| crystal | symmetry | case | theory | remark | result |
|---|---|---|---|---|---|
| BCoFe | Fmmm | - | r2SCAN | - | D(E) averaged from about 0.2 eV below to about 0.2 eV above EF 0.535 states/eV per atom; spin polarization near EF -52.71 %; largest single-site spin moment (m_max) 2.321 Bohr magnetons |
| Al2InP3 | P3m1 | 2D sheet, 1-layer | r2SCAN | doubtful | D(E) averaged from about 0.2 eV below to about 0.2 eV above EF 0.337 states/eV per atom |